Relaxed structures from a DFT study of EtOH adsorbed on bare GaP(110)

They can include metastable forms and reference structures, such as a clean host or a free molecule. Learned potentials proposed many of the starting structures, and made any amorphous part.

A slab (C2Ga30H6OP30), relaxed in r2SCAN+rVV10 with the first 24 atoms held:
69
Lattice="11.5331 0 0 0 10.8735 0 0 0 29" pbc="T T F"
P 1.923 1.507 5
P 5.767 1.509 5
P 9.61 1.507 5
P 1.922 6.945 5.001
P 5.767 6.945 5
P 9.611 6.945 5.001
Ga 0 0.376 5.609
Ga 3.845 0.375 5.609
Ga 7.688 0.375 5.609
Ga 0 5.812 5.609
Ga 3.845 5.813 5.609
Ga 7.689 5.813 5.609
Ga 1.923 2.694 7.054
Ga 5.767 2.695 7.055
Ga 9.611 2.694 7.054
P 0 4.058 7.123
P 3.844 4.06 7.124
P 7.689 4.06 7.124
Ga 1.922 8.131 7.055
Ga 5.767 8.131 7.055
Ga 9.611 8.131 7.055
P 0 9.496 7.125
P 3.844 9.496 7.125
P 7.689 9.496 7.125
Ga 0.002 0.003 9.049
Ga 3.845 0.008 9.047
Ga 7.69 0.003 9.05
P 1.921 1.383 9.043
P 5.77 1.381 9.048
P 9.614 1.385 9.05
Ga 3.848 5.433 9.045
Ga 7.687 5.434 9.049
Ga 11.527 5.439 9.044
P 1.921 6.809 9.039
P 5.767 6.815 9.045
P 9.607 6.819 9.049
Ga 1.915 2.678 11.044
Ga 9.614 2.704 11.04
P 3.845 4.032 10.955
P 7.679 4.047 10.969
P 0.008 4.072 10.971
Ga 1.94 8.147 10.999
Ga 5.752 8.144 11.02
Ga 9.613 8.143 11.032
P 0.005 9.501 10.978
P 3.845 9.519 10.955
P 7.686 9.498 10.977
Ga 5.761 2.659 11.062
Ga 0.003 0.391 12.496
Ga 7.677 0.38 12.499
Ga -0.001 5.822 12.491
Ga 3.866 5.777 12.457
Ga 7.709 5.799 12.477
Ga 3.814 0.216 12.697
P 1.914 1.523 13.086
P 5.748 1.481 13.109
P 9.604 1.512 13.091
P 1.959 6.939 13.061
P 5.774 6.922 13.07
P 9.614 6.956 13.099
H 3.264 8.908 14.042
O 3.626 9.785 14.286
H 5.564 9.307 14.87
C 4.632 9.645 15.329
H 4.767 10.653 15.721
H 4.02 7.682 15.952
C 4.153 8.678 16.379
H 3.209 9.007 16.814
H 4.897 8.604 17.174

A slab (C2Ga30H6OP30), relaxed in r2SCAN+rVV10 with the first 24 atoms held:
69
Lattice="11.5331 0 0 0 10.8735 0 0 0 29" pbc="T T F"
P 1.923 1.507 5
P 5.767 1.509 5
P 9.61 1.507 5
P 1.922 6.945 5.001
P 5.767 6.945 5
P 9.611 6.945 5.001
Ga 0 0.376 5.609
Ga 3.845 0.375 5.609
Ga 7.688 0.375 5.609
Ga 0 5.812 5.609
Ga 3.845 5.813 5.609
Ga 7.689 5.813 5.609
Ga 1.923 2.694 7.054
Ga 5.767 2.695 7.055
Ga 9.611 2.694 7.054
P 0 4.058 7.123
P 3.844 4.06 7.124
P 7.689 4.06 7.124
Ga 1.922 8.131 7.055
Ga 5.767 8.131 7.055
Ga 9.611 8.131 7.055
P 0 9.496 7.125
P 3.844 9.496 7.125
P 7.689 9.496 7.125
Ga 0.003 0.005 9.047
Ga 3.848 0.011 9.041
Ga 7.69 0.004 9.05
P 1.922 1.386 9.046
P 5.77 1.385 9.05
P 9.614 1.386 9.05
Ga 3.849 5.432 9.048
Ga 7.686 5.433 9.05
Ga 11.526 5.437 9.044
P 1.92 6.805 9.036
P 5.767 6.814 9.047
P 9.606 6.818 9.048
P 3.847 9.512 10.938
Ga 1.919 2.682 11.049
Ga 9.614 2.704 11.041
P 3.847 4.042 10.966
P 7.681 4.047 10.97
P 0.009 4.072 10.974
Ga 1.939 8.147 10.989
Ga 5.757 8.14 11.027
Ga 9.612 8.142 11.03
P 0.004 9.5 10.973
P 7.686 9.499 10.975
Ga 5.76 2.663 11.068
Ga 7.667 0.375 12.503
Ga 11.527 0.389 12.49
Ga 3.882 5.792 12.469
Ga 7.705 5.801 12.477
Ga 11.53 5.826 12.49
Ga 3.814 0.207 12.671
P 1.912 1.512 13.086
P 5.738 1.476 13.11
P 9.598 1.508 13.091
P 1.958 6.945 13.055
P 5.786 6.938 13.088
P 9.614 6.957 13.098
H 3.16 8.902 13.943
O 3.711 9.683 14.174
C 3.461 10.061 15.555
H 4.067 0.079 15.713
H 2.408 10.336 15.657
H 3.248 8.045 16.279
H 4.902 8.675 16.34
C 3.852 8.933 16.474
H 3.691 9.231 17.512

A slab (C2Ga30H6OP30), relaxed in r2SCAN+rVV10 with the first 24 atoms held:
69
Lattice="11.5331 0 0 0 10.8735 0 0 0 29" pbc="T T F"
P 1.923 1.507 5
P 5.767 1.509 5
P 9.61 1.507 5
P 1.922 6.945 5.001
P 5.767 6.945 5
P 9.611 6.945 5.001
Ga 0 0.376 5.609
Ga 3.845 0.375 5.609
Ga 7.688 0.375 5.609
Ga 0 5.812 5.609
Ga 3.845 5.813 5.609
Ga 7.689 5.813 5.609
Ga 1.923 2.694 7.054
Ga 5.767 2.695 7.055
Ga 9.611 2.694 7.054
P 0 4.058 7.123
P 3.844 4.06 7.124
P 7.689 4.06 7.124
Ga 1.922 8.131 7.055
Ga 5.767 8.131 7.055
Ga 9.611 8.131 7.055
P 0 9.496 7.125
P 3.844 9.496 7.125
P 7.689 9.496 7.125
Ga 0.002 0.005 9.047
Ga 3.848 0.009 9.046
Ga 7.69 0.003 9.05
P 1.923 1.384 9.045
P 5.771 1.383 9.047
Ga 3.849 5.432 9.046
Ga 7.685 5.434 9.05
Ga 11.525 5.438 9.044
P 1.92 6.806 9.035
P 5.767 6.816 9.047
P 9.606 6.819 9.048
P 9.614 1.385 9.05
Ga 1.921 2.683 11.044
Ga 9.613 2.705 11.04
P 3.849 4.038 10.961
P 7.679 4.048 10.97
P 0.009 4.071 10.972
Ga 1.94 8.146 10.989
Ga 5.756 8.141 11.028
Ga 9.612 8.142 11.031
P 0.004 9.5 10.975
P 3.846 9.516 10.951
P 7.685 9.498 10.976
Ga 5.762 2.658 11.062
Ga 7.666 0.375 12.503
Ga 11.523 0.392 12.489
Ga 3.884 5.787 12.464
Ga 7.703 5.802 12.478
Ga 11.527 5.824 12.488
Ga 3.806 0.205 12.7
P 1.96 6.936 13.05
P 1.904 1.521 13.085
P 5.738 1.478 13.105
P 9.595 1.51 13.091
P 5.783 6.938 13.088
P 9.614 6.957 13.098
H 3.151 8.871 13.863
O 3.618 9.666 14.204
H 2.048 10.346 15.392
C 3.069 9.975 15.519
H 3.949 1.063 15.641
H 3.041 9.033 16.07
C 3.949 0.119 16.189
H 4.975 10.631 16.262
H 3.573 0.314 17.194

A slab (C2Ga30H6OP30), relaxed in r2SCAN+rVV10 with the first 24 atoms held:
69
Lattice="11.5331 0 0 0 10.8735 0 0 0 29" pbc="T T F"
P 1.923 1.507 5
P 5.767 1.509 5
P 9.61 1.507 5
P 1.922 6.945 5.001
P 5.767 6.945 5
P 9.611 6.945 5.001
Ga 0 0.376 5.609
Ga 3.845 0.375 5.609
Ga 7.688 0.375 5.609
Ga 0 5.812 5.609
Ga 3.845 5.813 5.609
Ga 7.689 5.813 5.609
Ga 1.923 2.694 7.054
Ga 5.767 2.695 7.055
Ga 9.611 2.694 7.054
P 0 4.058 7.123
P 3.844 4.06 7.124
P 7.689 4.06 7.124
Ga 1.922 8.131 7.055
Ga 5.767 8.131 7.055
Ga 9.611 8.131 7.055
P 0 9.496 7.125
P 3.844 9.496 7.125
P 7.689 9.496 7.125
Ga 7.696 0.002 9.045
P 1.921 1.379 9.047
P 5.768 1.369 9.036
P 9.616 1.381 9.048
Ga -0.001 5.44 9.049
Ga 3.842 5.448 9.04
Ga 7.686 5.442 9.047
P 1.918 6.821 9.05
P 5.767 6.823 9.046
Ga 3.839 10.869 9.047
P 9.608 6.822 9.05
Ga 0.003 10.869 9.05
P 3.843 4.077 10.936
Ga 1.933 2.705 11.028
Ga 5.75 2.71 10.99
Ga 9.61 2.705 11.03
P 0.003 4.061 10.975
P 7.685 4.063 10.974
Ga 5.769 8.121 11.047
Ga 9.608 8.14 11.041
P 0.008 9.484 10.972
P 3.841 9.478 10.965
P 7.68 9.508 10.974
Ga 1.929 8.098 11.068
Ga 3.806 0.355 12.468
Ga 7.692 0.388 12.49
Ga 11.517 0.364 12.479
Ga 0.018 5.811 12.503
Ga 7.691 5.826 12.491
Ga 3.872 5.641 12.675
P 1.903 1.502 13.089
P 5.73 1.504 13.055
P 9.608 1.52 13.098
P 1.948 6.911 13.111
P 5.773 6.95 13.083
P 9.621 6.944 13.092
H 4.556 3.451 13.963
O 3.964 4.214 14.143
C 3.817 4.423 15.571
H 3.179 5.303 15.659
H 5.665 5.494 15.845
H 3.275 3.561 15.966
H 5.789 3.742 16.106
C 5.152 4.618 16.245
H 5.006 4.762 17.317

A slab (C2Ga30H6OP30), relaxed in r2SCAN+rVV10 with the first 24 atoms held:
69
Lattice="11.5331 0 0 0 10.8735 0 0 0 29" pbc="T T F"
P 1.923 1.507 5
P 5.767 1.509 5
P 9.61 1.507 5
P 1.922 6.945 5.001
P 5.767 6.945 5
P 9.611 6.945 5.001
Ga 0 0.376 5.609
Ga 3.845 0.375 5.609
Ga 7.688 0.375 5.609
Ga 0 5.812 5.609
Ga 3.845 5.813 5.609
Ga 7.689 5.813 5.609
Ga 1.923 2.694 7.054
Ga 5.767 2.695 7.055
Ga 9.611 2.694 7.054
P 0 4.058 7.123
P 3.844 4.06 7.124
P 7.689 4.06 7.124
Ga 1.922 8.131 7.055
Ga 5.767 8.131 7.055
Ga 9.611 8.131 7.055
P 0 9.496 7.125
P 3.844 9.496 7.125
P 7.689 9.496 7.125
Ga 7.698 0.003 9.045
P 1.923 1.378 9.045
P 5.769 1.369 9.036
P 9.618 1.381 9.049
Ga 3.843 5.447 9.044
Ga 7.687 5.44 9.049
Ga 11.531 5.439 9.048
P 1.919 6.818 9.049
P 5.768 6.822 9.044
Ga 3.84 10.868 9.047
P 9.608 6.822 9.051
Ga 0.005 10.868 9.052
P 3.846 4.081 10.946
Ga 1.936 2.708 11.021
Ga 5.749 2.71 10.991
Ga 9.608 2.706 11.03
P 0.003 4.06 10.973
P 7.684 4.065 10.978
Ga 5.774 8.118 11.044
Ga 9.609 8.141 11.042
P 0.013 9.482 10.975
P 3.841 9.47 10.959
P 7.683 9.511 10.972
Ga 1.931 8.088 11.07
Ga 3.81 0.345 12.46
Ga 7.692 0.387 12.493
Ga 11.515 0.366 12.478
Ga 0.015 5.809 12.501
Ga 7.689 5.83 12.496
Ga 3.89 5.638 12.698
P 1.91 1.498 13.077
P 5.725 1.5 13.053
P 9.608 1.522 13.1
P 1.949 6.898 13.116
P 9.623 6.946 13.092
P 5.778 6.963 13.083
H 4.562 3.432 13.96
O 4.162 4.286 14.229
H 2.273 4.077 15.059
C 3.31 4.129 15.399
H 3.316 6.233 15.844
H 3.569 3.171 15.853
C 3.551 5.286 16.333
H 4.589 5.311 16.662
H 2.906 5.19 17.208
